DFT results

r2SCAN meta-GGA gives MgPd4Ag [C2/m] a plasma energy ħω_p of 4.76 eV, a Fermi velocity vF (rms) of 5.46 ×10⁵ m/s, a resistivity–mean free path product (ρλ) of 13.8 ×10⁻¹⁶ Ω m², a smallest principal plasma frequency of 4.08 eV, a maximum plasma energy ħω_p of 5.64 eV and a ρλ along the most favorable axis of 10.8 ×10⁻¹⁶ Ω m².
r2SCAN meta-GGA predicts that PdGaSn [Pnma] has a plasma energy ħω_p of 5.14 eV, a Fermi velocity vF (rms) of 7.80 ×10⁵ m/s, a resistivity–mean free path product (ρλ) of 15.0 ×10⁻¹⁶ Ω m², a smallest principal plasma frequency of 4.76 eV, a maximum plasma energy ħω_p of 5.57 eV and a ρλ along the most favorable axis of 12.8 ×10⁻¹⁶ Ω m².
r2SCAN meta-GGA gives YSc₂Cu₃ [P4/mmm] a plasma energy ħω_p of 4.91 eV, a Fermi velocity vF (rms) of 5.29 ×10⁵ m/s, a resistivity–mean free path product (ρλ) of 11.2 ×10⁻¹⁶ Ω m², a smallest principal plasma frequency of 4.04 eV, a maximum plasma energy ħω_p of 5.29 eV and a ρλ along the most favorable axis of 9.54 ×10⁻¹⁶ Ω m².
r²SCAN+rVV10 predicts that RuBrCl2 [Ama2] has a plasma energy ħω_p of 2.13 eV, a Fermi velocity vF (rms) of 2.72 ×10⁵ m/s, a resistivity–mean free path product (ρλ) of 34.8 ×10⁻¹⁶ Ω m², a smallest principal plasma frequency of 0.81 eV, a maximum plasma energy ħω_p of 3.49 eV and a ρλ along the most favorable axis of 14.8 ×10⁻¹⁶ Ω m².
r2SCAN meta-GGA predicts that La₄Mg₅Ge₆ [Cmc2₁] has a plasma energy ħω_p of 0.78 eV, a Fermi velocity vF (rms) of 2.55 ×10⁵ m/s, a resistivity–mean free path product (ρλ) of 219 ×10⁻¹⁶ Ω m², a smallest principal plasma frequency of 0.59 eV, a maximum plasma energy ħω_p of 1.02 eV and a ρλ along the most favorable axis of 138 ×10⁻¹⁶ Ω m².
r2SCAN meta-GGA predicts that La₅Al₉ [R-3m] has a plasma energy ħω_p of 2.66 eV, a Fermi velocity vF (rms) of 3.03 ×10⁵ m/s, a resistivity–mean free path product (ρλ) of 23.5 ×10⁻¹⁶ Ω m², a smallest principal plasma frequency of 2.51 eV, a maximum plasma energy ħω_p of 2.73 eV and a ρλ along the most favorable axis of 22.8 ×10⁻¹⁶ Ω m².
r²SCAN+rVV10 predicts that HfPoS [P3m1] has a plasma energy ħω_p of 1.95 eV, a Fermi velocity vF (rms) of 3.65 ×10⁵ m/s, a resistivity–mean free path product (ρλ) of 58.0 ×10⁻¹⁶ Ω m², a smallest principal plasma frequency of 0.45 eV, a maximum plasma energy ħω_p of 2.37 eV and a ρλ along the most favorable axis of 40.3 ×10⁻¹⁶ Ω m².
r2SCAN meta-GGA predicts that Ni₂Pt₅Zn [Pbam] has a plasma energy ħω_p of 3.81 eV, a Fermi velocity vF (rms) of 3.26 ×10⁵ m/s, a resistivity–mean free path product (ρλ) of 13.5 ×10⁻¹⁶ Ω m², a smallest principal plasma frequency of 3.40 eV, a maximum plasma energy ħω_p of 4.28 eV and a ρλ along the most favorable axis of 11.4 ×10⁻¹⁶ Ω m².